With r2SCAN ΔSCF, we obtain for v_In–H_i in indium gallium zinc oxide [P2/m, monoclinic] (Ga and Zn ordered in rows, charge -2, on the In site with 6 O at 2.15 to 2.21 Å, atom: In with 6 O at 2.06 to 2.32 Å, 3.2 Å from the defect) (remark: such values missed their lab check, which had only other elements) an In 3d core-level shift relative to the same site in the perfect crystal of -0.96 eV, an In 3d XPS chemical shift vs. the mean of all indium sites in the defect-free crystal of -0.99 eV, an In 3d BE shift due to initial-state effects, relative to the same lattice site in the pristine bulk of -0.97 eV and a screening contribution to the In 3d binding-energy shift with respect to the corresponding site in the pristine crystal of 0.01 eV.